Simulation summary

At the SevenNet-l3i5 (machine-learned potential) level, Co3AgCu4 (Pmm2) (remark: without LO-TO splitting) shows a highest-frequency Γ mode without LO–TO splitting of 274 cm^-1.
According to DFT (PBEsol), TiFe2Cd (P4/mmm) (remark: doubtful; without LO-TO splitting) has a highest-frequency Γ mode without LO–TO splitting of 285 cm^-1.